DFT results

| crystal | space group | functional | result |
|---|---|---|---|
| K2O2Cl | I4/mmm | r2SCAN meta-GGA | avg. Bader vol. (K) 19.7 Å3; avg. Bader vol. (Cl) 32.3 Å3; avg. Bader vol. (O) 15.2 Å3 |
| PuI4 | P-1 | r2SCAN+rVV10 | avg. Bader vol. (Pu) 21.3 Å3; avg. Bader vol. (I) 46.4 Å3 |
| Ti4CAs2P | P-3m1 | r2SCAN meta-GGA | avg. Bader vol. (Ti) 9.4 Å3; avg. Bader vol. (C) 15.1 Å3; avg. Bader vol. (As) 22.4 Å3; avg. Bader vol. (P) 20.1 Å3 |
| Bi2CuPtO6 | P21/c | r2SCAN+U | avg. Bader vol. (Bi) 18.1 Å3; avg. Bader vol. (Cu) 10.0 Å3; avg. Bader vol. (Pt) 12.6 Å3; avg. Bader vol. (O) 11.9 Å3 |
| Pt5MnGe | P4/mmm | r2SCAN meta-GGA | avg. Bader vol. (Mn) 9.7 Å3; avg. Bader vol. (Pt) 17.8 Å3; avg. Bader vol. (Ge) 11.1 Å3 |
| lacroixite (NaAlPO4F) | - | r2SCAN meta-GGA | avg. Bader vol. (Na) 7.7 Å3; avg. Bader vol. (Al) 3.1 Å3; avg. Bader vol. (P) 2.7 Å3; avg. Bader vol. (O) 14.3 Å3; avg. Bader vol. (F) 11.5 Å3 |
| ZnPt6Rh5 | Immm | r2SCAN meta-GGA | avg. Bader vol. (Rh) 13.7 Å3; avg. Bader vol. (Pt) 16.0 Å3; avg. Bader vol. (Zn) 9.8 Å3 |
| Al8Mo2Si | C2/m | r2SCAN meta-GGA | avg. Bader vol. (Mo) 27.4 Å3; avg. Bader vol. (Al) 12.7 Å3; avg. Bader vol. (Si) 19.5 Å3 |
| InLiNa2F6 | P21/c | r2SCAN meta-GGA | avg. Bader vol. (Na) 8.2 Å3; avg. Bader vol. (Li) 3.0 Å3; avg. Bader vol. (In) 11.0 Å3; avg. Bader vol. (F) 14.9 Å3 |
| Cu2Ni9Co | P4/mmm | r2SCAN meta-GGA | avg. Bader vol. (Co) 10.2 Å3; avg. Bader vol. (Ni) 10.7 Å3; avg. Bader vol. (Cu) 10.5 Å3 |
| MgNiBr4 | R-3m | r2SCAN+U+rVV10 | avg. Bader vol. (Mg) 5.7 Å3; avg. Bader vol. (Ni) 11.3 Å3; avg. Bader vol. (Br) 33.3 Å3 |
| Bi2Sb2Po3Se3 | R3m | r2SCAN+rVV10 | avg. Bader vol. (Bi) 25.7 Å3; avg. Bader vol. (Sb) 26.3 Å3; avg. Bader vol. (Po) 40.2 Å3; avg. Bader vol. (Se) 30.9 Å3 |